Computed values

Task: estimate the HSE result for Sr₂ScNbO₆ [Fm-3m] (keeping the Ba₂ScNbO₆ lattice).
Answer: calculated minimum direct band gap 4.220 eV

Q: What does HSE give for zinc-blende beryllium sulfide (biaxial ε∥ = -1.5%, (001) plane)?
A: The calculated band gap is 4.00 eV.
In the lab, unstrained BeS (F-43m) shows a band gap of 5.5 eV.

Task: estimate the SevenNet-0 (machine-learned potential) result for CaLa2Zn3 [P4/mmm].
Answer: B0 43 GPa

Q: What does GGA-PBEsol give for CdGa2S3Se [P1]?
A: The lowest Γ-point phonon frequency excluding acoustic modes (imaginary reported as negative) is 72.36 cm-1, the average high-frequency dielectric constant is 6.522 and the isotropically averaged refractive index n(λ → ∞) is 2.554.

Task: estimate the HSE result for LaPd₄Zn [Cmmm] (-4.5% (100) biaxial strain, out-of-plane dimension fixed).
Answer: lowest Γ-point phonon frequency excluding acoustic modes (imaginary reported as negative) 43.44 cm-1

Task: estimate the evGW0@r²SCAN result for MgWS₄ [C2/c].
Answer: calculated minimum direct band gap 1.820 eV

Task: estimate the r²SCAN result for CuRhPt₂Al₄ [P4mm].
Answer: E_f -0.84 eV per atom

Task: estimate the EAM (force field) result for CoPtCu [P4/nmm].
Answer: mean atomic volume 12.2 Å³/atom

Task: estimate the MACE-MPA-0 (machine-learned potential) result for In₂Al₄P₃Sb₃ [P3m1] (biaxial ε∥ = -2%, (11-20) plane).
Answer: lowest Γ-point phonon frequency excluding acoustic modes (imaginary reported as negative) 24.61 cm-1

Q: What does GGA-PBEsol give for MgLaNi2P2 [P-3m1] (-1% biaxial strain in the (11-20) plane)?
A: The DOS near EF (about ±0.2 eV) is 0.466 states/eV per atom, the energy relative to the unstrained structure is 2.158 meV per atom and the half-trace of the in-plane stress tensor (compression negative) is -2.341 GPa.

Q: What does vdW-DF3-opt2 give for CoGaGe [F-43m]?
A: The lowest Γ-point phonon frequency excluding acoustic modes (imaginary reported as negative) is 182.0 cm-1.

Task: estimate the r²SCAN+D3(BJ) result for selenium [P3₁21] (remark: doubtful: it relaxed to a cell whose proportions differ from the given one's by over 8%).
Answer: calculated band gap 1.11 eV
In experiments on it, the band gap is 1.8 eV (298 K).

Task: estimate the PET-MAD-S 1.6 (machine-learned potential) result for TiNbMoCu [F-43m] (biaxial ε∥ = +0.5%, (001) plane) (remark: without LO-TO splitting).
Answer: top zone-centre optical mode 237 cm-1

Q: What does HSE give for TiRh₂ [Cmmm] (biaxial ε∥ = +0.5%, (001) plane)?
A: The lowest Γ-point phonon frequency excluding acoustic modes (imaginary reported as negative) is 95.67 cm-1.

Task: estimate the PET-OMat-S (machine-learned potential) result for Ga2BP3 [P3m1] (-2.4% uniaxial strain along [0001]).
Answer: energy relative to the unstrained structure 6.610 meV per atom and applied uniaxial stress (σ > 0 for tension) -4.976 GPa

Q: What does GGA-PBEsol give for Cs₂AcLaSe₂S₂ [P2/m]?
A: The electron band mass is 0.54 mₑ.

Q: What does GGA-PBEsol give for Ti4C2GeCd [P-6m2]?
A: The E_f is -0.77 eV per atom.

Q: What does GGA-PBEsol give for LiYTe₂ [P-3m1]?
A: The B0 is 35 GPa.

Q: What does r²SCAN give for Cs₂Li₂HfSe₄ [C222]?
A: The static dielectric constant ε0 is 8.0.

Task: estimate the HSE06+D3(BJ) result for Zr₃PtS₄Se₄ [P3m1].
Answer: electron band mass 0.46 mₑ

Task: estimate the PBEsol+D3(BJ)+SOC result for BaMgPH [P6₃mc].
Answer: mean atomic volume 21.5 Å³/atom

Task: estimate the GGA-PBEsol result for In₂Ga₂AlAs₄P [Cm].
Answer: E_f -0.29 eV per atom

Task: estimate the GGA-PBEsol result for Ta₂Mo₄C₃N₃ [P3m1] (remark: doubtful).
Answer: ρph(300 K) in the ab plane 21.33 uOhm cm, c-axis electron-phonon resistivity at 300 K 393.8 uOhm cm, λ 1.847 and conduction-electron mean free path at 300 K 5.568 nm

Q: What does DD-RSH-CAM give for KLi2PS4 [I-42m]?
A: The calculated minimum direct band gap is 4.643 eV.